DFT results

compound & space group & system & method & remark & result \\
\hline
YZrBi & I4/mmm & - & mBEEF & - & theoretical band gap 0.00 eV \\
AlZrTaO₆ & P4₂nm & - & r2SCAN+D3(BJ)-ATM & - & theoretical band gap 3.34 eV \\
YRh₂GaSi(100) slab & P4/nmm & film thickness 4.1 Å & r2SCAN+SOC & - & density of electronic states g(E) within roughly 0.2 eV on either side of the Fermi level 0.410 states/eV per atom \\
Sr2RuGa6 & P-3 & Hg substituting for Ga, 1 in 18 & GAM & doubtful: it includes the strain energy of another functional's geometry & ΔE_sub 1.03 eV \\
NaTl₂AlF₆(110) slab & Fm3̄m & film thickness 5.9 Å & PBEsol & - & ionization potential 6.88 eV \\
famatinite Cu3SbS4 & I-42m & Sn substituting for Cu (site 2 of 2), 1 in 12 & PBEsol & - & density of electronic states g(E) within roughly 0.4 eV on either side of the Fermi level 0.396 states/eV per atom \\
monoclinic BaBiO₃ & C2/m & As-for-Bi substitution (As_Bi) (site 1 of 2), with 25% arsenic & r2SCAN+rVV10 & - & theoretical HOMO-LUMO energy gap ΔEHL 1.003 eV \\
ZnInNO & Pmc2₁ & - & r2SCAN+D3(BJ) & doubtful: it includes the strain energy of another functional's geometry & E_form -0.87 eV per atom \\
InSb & - & film, in (110) orientation,, ≈8 Å thick, Sb → N substitution at the outermost Sb sites & PBEsol & - & E_vac − EF 4.32 eV \\
Au₂Cu₂SnBi(100) slab & I4mm & film thickness 8.4 Å & AM05 & doubtful & density of electronic states g(E) within roughly 0.2 eV on either side of the Fermi level 0.380 states/eV per atom \\
Ge₄C & R3̄m & - & r²SCAN & - & lattice constant a 3.726 Å; c-axis lattice parameter 46.00 Å; theoretical density 5.450 g/cm³; mean distance to the closest neighbouring atom 2.183 Å; minimum distance between any two atoms 1.989 Å \\
Mn₃Pd₇(100) slab & C2/m & film thickness 13.6 Å & HSE06 & not the ground state & E_vac − EF 4.29 eV \\
Zn₃HgSe₄ & Cm & - & Stillinger-Weber (force field) & - & polycrystalline transverse sound velocity 2.104 km/s; Debye temperature from elastic constants 243.2 K \\
BiTe₂ & C2/m & - & TM & doubtful: it includes the strain energy of another functional's geometry & E_form -0.18 eV per atom \\
CoPdNi2 & I-4m2 & neutral O interstitial, 32-atom cell & optPBE-vdW & doubtful & net spin magnetisation per cell 26.47 μ_B \\
SrRh6As4 & P-6m2 & Sb substituting for As (9-fold site), 1 in 12 & mBEEF & - & density of electronic states g(E) within roughly 0.4 eV on either side of the Fermi level 0.465 states/eV per atom \\
CrB & - & (100) film, about 9 Å thick, with Ta for the outermost Cr & HSE06 & - & theoretical band gap 0.00 eV \\
Pd₂Ge₃ & Pnma & - & HSE06 & - & E_form -0.39 eV per atom \\
HfZr₂SnO₈ & P4̄2m & - & PBEsol & - & Debye temperature from elastic constants 406.7 K \\
La3Ni7Cu2 & C2/m & Co substituting for Ni (6-fold site), 1 in 21 & HSE06 & - & density of electronic states g(E) within roughly 0.4 eV on either side of the Fermi level 0.433 states/eV per atom \\
PtPdZn4 & C2/m & (100) surface, 12.2 Å film & N12 & - & E_vac − EF 3.56 eV \\
zircon (ZrSiO₄) & - & H-for-O substitution (H_O), 1-in-24 replacement & r2SCAN+rVV10 & - & net spin magnetisation per cell 1 μ_B; max. atomic spin moment ms 0.213 μ_B \\
Ni₄Au₂Cu₃ & C2/m & - & HISS & - & net spin moment 0.42 μ_B/atom \\
WMo3S2Te6 & Pm & neutral Te vacancy (site 1 of 6), 24-atom cell, from the pure elements & HSE06+D3(BJ) & doubtful: it includes the strain energy of another functional's geometry & formation energy 3.69 eV \\
InGaSSe & Cm & 2D form, 2-layer slab & rev-vdW-DF2 & doubtful & CBM depth below vacuum 4.17 eV \\
PuIr2Si2 & P4/nmm & - & optB86b-vdW+SOC & not the ground state & net spin moment 0.88 μ_B/atom \\
MnNi₆Ga & P4/mmm & - & r²SCAN & - & lattice constant a 3.555 Å; c-axis lattice parameter 7.040 Å \\
CsScCdCl₆(112̄0) slab & P312 & film thickness 6.7 Å & HSE06 & - & theoretical band gap 5.21 eV \\
Cu₄SnSiSe₂Te₄ & Cm & - & SCAN & doubtful: it includes the strain energy of another functional's geometry & E_mix (ref. Cu₂SiSeTe₂ and Cu₂SnSeTe₂, both Cmc21) 2.150 meV/atom \\
HgTl₄S₂(100) slab & P1̄ & film thickness 15.5 Å & PBEsol & - & CBM depth below vacuum 3.46 eV \\
YFBr₂ & - & neutral Br-site vacancy (V_Br) in a sheet, calculated in a cell of 36 atoms & r²SCAN & doubtful & CBM depth below vacuum 3.50 eV \\
CaAuAl & P-62m & - & PBEsol & - & mean atomic volume 20.8 Å³ per atom \\